Computed values

Na₂Li₇Mg₃Au₆In₃Sn₃ (No. 156) | r2SCAN+rVV10 | V/N: 17.9 Å3/atom
ScWN (No. 129), O at infinite dilution | r2SCAN meta-GGA | ΔH_sol(O on N site): -6.15 eV | heat of solution of oxygen on the nitrogen sublattice at the solubility limit: 0.86 eV | volume change per O atom substituting for N: -0.6 Å^3